Task: estimate the r²SCAN+rVV10 result for ordered Cs0.5Rb0.5TlBr2 (P2/m, No. 10).
Answer: me* (DOS) 0.47 m_e, conduction-band effective DOS at 300 K 8.2e+18 cm^-3, CB1–CB2 separation 0.66 eV, mh 2.0 m_e, m*_DOS,h 2.9 m_e and effective DOS Nv (T = 300 K) 1.2e+20 cm^-3

Task: estimate the r2SCAN result for Sr7Re4O19 (C2/m, No. 12).
Answer: me* (DOS) 5.8 m_e, conduction-band effective DOS at 300 K 3.5e+20 cm^-3, separation between the lowest conduction band and the next one of the same spin 0.00 eV, mh 3.6 m_e, m*_DOS,h 3.3 m_e and effective DOS Nv (T = 300 K) 1.5e+20 cm^-3

Q: What does r²SCAN+rVV10 give for C6H5NO2S3 (P21/c, No. 14)?
A: The me* (DOS) is 7.7 m_e, the conduction-band effective DOS at 300 K is 5.3e+20 cm^-3, the CB1–CB2 separation is 0.00 eV, the mh is 15 m_e, the m*_DOS,h is 12 m_e and the effective DOS Nv (T = 300 K) is 9.8e+20 cm^-3.

Q: What does r2SCAN give for CsTl2F7 (Cmmm, No. 65)?
A: The me* (DOS) is 0.43 m_e, the conduction-band effective DOS at 300 K is 7e+18 cm^-3, the CB1–CB2 separation is 2.44 eV, the mh is 6.4 m_e, the m*_DOS,h is 15 m_e and the effective DOS Nv (T = 300 K) is 1.4e+21 cm^-3.

Task: estimate the r2SCAN result for Na2Ag(CO3)2 (P21/c).
Answer: me* (DOS) 6.5 m_e, conduction-band effective DOS at 300 K 4.2e+20 cm^-3, separation between the lowest conduction band and the next one of the same spin 0.07 eV, mh 6.2 m_e, m*_DOS,h 5.7 m_e and effective DOS Nv (T = 300 K) 3.4e+20 cm^-3

Task: estimate the r²SCAN+rVV10 result for C18H38N4O7 (C2, No. 5).
Answer: me* (DOS) 7.8 m_e, conduction-band effective DOS at 300 K 5.5e+20 cm^-3, CB1–CB2 separation 0.00 eV, mh 9.9 m_e, m*_DOS,h 7.3 m_e and effective DOS Nv (T = 300 K) 5e+20 cm^-3

Q: What does r²SCAN+rVV10 give for ordered Hf0.75Ti0.25S2 (R-3m, No. 166)?
A: The me* (DOS) is 1.4 m_e, the conduction-band effective DOS at 300 K is 4.3e+19 cm^-3, the CB1–CB2 separation is 0.00 eV, the mh is 0.73 m_e, the m*_DOS,h is 3.3 m_e and the effective DOS Nv (T = 300 K) is 1.5e+20 cm^-3.

Q: What does r2SCAN give for Na6BeO4 (P63mc)?
A: The me* (DOS) is 0.49 m_e, the conduction-band effective DOS at 300 K is 8.7e+18 cm^-3, the CB1–CB2 separation is 2.91 eV, the mh is 19 m_e, the m*_DOS,h is 37 m_e and the effective DOS Nv (T = 300 K) is 5.7e+21 cm^-3.

Task: estimate the r2SCAN result for Sr5Ag2O8 (I4/mmm, No. 139).
Answer: me* (DOS) 0.81 m_e, conduction-band effective DOS at 300 K 1.8e+19 cm^-3, CB1–CB2 separation 1.20 eV, mh 3.5 m_e, m*_DOS,h 5.2 m_e and effective DOS Nv (T = 300 K) 3e+20 cm^-3

Q: What does r²SCAN+U give for TlBe2CrF8 (R-3)?
A: The me* (DOS) is 22 m_e, the conduction-band effective DOS at 300 K is 2.6e+21 cm^-3, the separation between the lowest conduction band and the next one of the same spin is 0.00 eV, the spin splitting between the conduction band edges is 0.84 eV, the mh is 4.5 m_e and the m*_DOS,h is 10 m_e.

Q: What does r²SCAN+U give for perovskite CrPuO3?
A: The me* (DOS) is 1.7 m_e, the conduction-band effective DOS at 300 K is 5.7e+19 cm^-3, the separation between the lowest conduction band and the next one of the same spin is 0.15 eV, the spin splitting between the conduction band edges is 0.54 eV, the mh is 6.3 m_e and the m*_DOS,h is 4.8 m_e.

Task: estimate the r²SCAN+rVV10 result for NaCa2YCl8 (P2/m, No. 10).
Answer: me* (DOS) 4.5 m_e, conduction-band effective DOS at 300 K 2.4e+20 cm^-3, CB1–CB2 separation 0.00 eV, mh 8.9 m_e, m*_DOS,h 8.5 m_e and effective DOS Nv (T = 300 K) 6.2e+20 cm^-3

Q: What does r²SCAN+rVV10 give for ordered AuInSe1.5S0.5 (C2, No. 5)?
A: The me* (DOS) is 0.67 m_e, the conduction-band effective DOS at 300 K is 1.4e+19 cm^-3, the CB1–CB2 separation is 0.65 eV, the mh is 1.3 m_e, the m*_DOS,h is 4.6 m_e and the effective DOS Nv (T = 300 K) is 2.5e+20 cm^-3.

Task: estimate the r²SCAN+rVV10 result for BiInS2 (R3m, No. 160).
Answer: me* (DOS) 0.82 m_e, conduction-band effective DOS at 300 K 1.9e+19 cm^-3, CB1–CB2 separation 1.25 eV, mh 0.44 m_e, m*_DOS,h 0.61 m_e and effective DOS Nv (T = 300 K) 1.2e+19 cm^-3

Q: What does r²SCAN+rVV10 give for Rb3Np3SnS8 (R-3m)?
A: The me* (DOS) is 4.5 m_e, the conduction-band effective DOS at 300 K is 2.4e+20 cm^-3, the separation between the lowest conduction band and the next one of the same spin is 0.00 eV, the mh is 1.1 m_e, the m*_DOS,h is 2.7 m_e and the effective DOS Nv (T = 300 K) is 1.1e+20 cm^-3.

Q: What does r2SCAN give for Ga(SO4)F (C2/c, No. 15)?
A: The me* (DOS) is 0.51 m_e, the conduction-band effective DOS at 300 K is 9.2e+18 cm^-3, the CB1–CB2 separation is 3.23 eV, the mh is 2.5 m_e, the m*_DOS,h is 2.8 m_e and the effective DOS Nv (T = 300 K) is 1.2e+20 cm^-3.

Q: What does r²SCAN+rVV10 give for CsMnSbS3 (Cmcm, No. 63)?
A: The me* (DOS) is 2.2 m_e, the conduction-band effective DOS at 300 K is 8.2e+19 cm^-3, the separation between the lowest conduction band and the next one of the same spin is 0.00 eV, the mh is 0.30 m_e, the m*_DOS,h is 0.66 m_e and the effective DOS Nv (T = 300 K) is 1.4e+19 cm^-3.

Q: What does r²SCAN+rVV10 give for BaLaAgSeS2 (Cmcm, No. 63)?
A: The me* (DOS) is 1.0 m_e, the conduction-band effective DOS at 300 K is 2.6e+19 cm^-3, the CB1–CB2 separation is 0.23 eV, the mh is 1.0 m_e, the m*_DOS,h is 1.1 m_e and the effective DOS Nv (T = 300 K) is 3e+19 cm^-3.

Q: What does r2SCAN give for Na3AsS4 (I-43m, No. 217)?
A: The me* (DOS) is 0.62 m_e, the conduction-band effective DOS at 300 K is 1.2e+19 cm^-3, the CB1–CB2 separation is 2.51 eV, the mh is 1.5 m_e, the m*_DOS,h is 2.8 m_e and the effective DOS Nv (T = 300 K) is 1.2e+20 cm^-3.

Task: estimate the r2SCAN result for Rb3Mg2PaO6 (C2/m, No. 12).
Answer: me* (DOS) 14 m_e, conduction-band effective DOS at 300 K 1.3e+21 cm^-3, CB1–CB2 separation 0.52 eV, mh 2.1 m_e, m*_DOS,h 2.6 m_e and effective DOS Nv (T = 300 K) 1e+20 cm^-3

Task: estimate the r²SCAN+U result for K2Fe2NpO6 (Cm, No. 8).
Answer: me* (DOS) 29 m_e, conduction-band effective DOS at 300 K 3.9e+21 cm^-3, separation between the lowest conduction band and the next one of the same spin 0.01 eV, mh 46 m_e, m*_DOS,h 21 m_e and effective DOS Nv (T = 300 K) 2.4e+21 cm^-3

Task: estimate the r²SCAN+rVV10 result for ordered K1.5Na0.5S (Ibam, No. 72).
Answer: me* (DOS) 0.34 m_e, conduction-band effective DOS at 300 K 5e+18 cm^-3, CB1–CB2 separation 1.45 eV, mh 11 m_e, m*_DOS,h 9.3 m_e and effective DOS Nv (T = 300 K) 7.1e+20 cm^-3

Q: What does r2SCAN give for LiTl3Zr3S8 (R-3m, No. 166)?
A: The me* (DOS) is 1.5 m_e, the conduction-band effective DOS at 300 K is 4.7e+19 cm^-3, the CB1–CB2 separation is 0.00 eV, the mh is 0.41 m_e, the m*_DOS,h is 0.57 m_e and the effective DOS Nv (T = 300 K) is 1.1e+19 cm^-3.

Task: estimate the r2SCAN result for LiGdP4O12 (C2/c).
Answer: me* (DOS) 47 m_e, conduction-band effective DOS at 300 K 8e+21 cm^-3, separation between the lowest conduction band and the next one of the same spin 0.00 eV, spin splitting between the conduction band edges 1.56 eV, mh 23 m_e and m*_DOS,h 11 m_e

Q: What does r²SCAN+rVV10 give for Rb2AgPuCl6 (I4/m, No. 87)?
A: The me* (DOS) is 7.6 m_e, the conduction-band effective DOS at 300 K is 5.2e+20 cm^-3, the separation between the lowest conduction band and the next one of the same spin is 0.00 eV, the spin splitting between the conduction band edges is 1.60 eV, the m*_DOS,h is 25 m_e and the effective DOS Nv (T = 300 K) is 3.2e+21 cm^-3.

Q: What does r2SCAN give for tetragonal SrC2 (I4/mmm)?
A: The me* (DOS) is 0.89 m_e, the conduction-band effective DOS at 300 K is 2.1e+19 cm^-3, the CB1–CB2 separation is 4.32 eV, the mh is 3.1 m_e, the m*_DOS,h is 5.1 m_e and the effective DOS Nv (T = 300 K) is 2.9e+20 cm^-3.

Q: What does r²SCAN+U give for Zn2NiTa2O8 (C2/c, No. 15)?
A: The me* (DOS) is 2.1 m_e, the conduction-band effective DOS at 300 K is 7.7e+19 cm^-3, the separation between the lowest conduction band and the next one of the same spin is 0.14 eV, the spin splitting between the conduction band edges is 0.52 eV, the mh is 3.2 m_e and the m*_DOS,h is 2.8 m_e.

Task: estimate the r²SCAN+U result for Ag2NiCl4 (Cmmm, No. 65).
Answer: me* (DOS) 10 m_e, conduction-band effective DOS at 300 K 8.1e+20 cm^-3, separation between the lowest conduction band and the next one of the same spin 0.00 eV, mh 0.79 m_e, m*_DOS,h 1.8 m_e and effective DOS Nv (T = 300 K) 5.9e+19 cm^-3

Task: estimate the r2SCAN result for Bi3AlMo2O12 (C2/c, No. 15).
Answer: me* (DOS) 8.6 m_e, conduction-band effective DOS at 300 K 6.3e+20 cm^-3, CB1–CB2 separation 0.00 eV, mh 2.6 m_e, m*_DOS,h 4.7 m_e and effective DOS Nv (T = 300 K) 2.6e+20 cm^-3

Task: estimate the r2SCAN result for Zr2Ni2AlSb (I-42d, No. 122).
Answer: me* (DOS) 1.4 m_e, conduction-band effective DOS at 300 K 4.2e+19 cm^-3, CB1–CB2 separation 0.00 eV, mh 1.7 m_e, m*_DOS,h 4.4 m_e and effective DOS Nv (T = 300 K) 2.3e+20 cm^-3

Q: What does r²SCAN+rVV10 give for C26H31N3O6 (P1, No. 1)?
A: The me* (DOS) is 9.7 m_e, the conduction-band effective DOS at 300 K is 7.5e+20 cm^-3, the CB1–CB2 separation is 0.95 eV, the mh is 19 m_e, the m*_DOS,h is 8.9 m_e and the effective DOS Nv (T = 300 K) is 6.7e+20 cm^-3.

Task: estimate the r²SCAN+rVV10 result for CsScPo2 (P63/mmc, No. 194).
Answer: me* (DOS) 1.6 m_e, conduction-band effective DOS at 300 K 5.3e+19 cm^-3, CB1–CB2 separation 0.06 eV, mh 0.45 m_e, m*_DOS,h 1.7 m_e and effective DOS Nv (T = 300 K) 5.4e+19 cm^-3